* 3C-SiC, Pt interstitial (Ptᵢ), [defect] = 1×10²⁰ cm⁻³, q = +2, ignoring scattering from mobile carriers: HSE06 (partly with r2SCAN force constants) + T-matrix and Boltzmann transport (remark: the same calculation in r2SCAN missed its lab check on dopants that give free carriers; the defect's scattering is probably a little low; may not be converged in the phonon mesh; from a small supercell, whose images affect the defect strongly) κL at 200 K 150 W/(m K), κL at 400 K 115 W/(m K), κL at 600 K 92.4 W/(m K)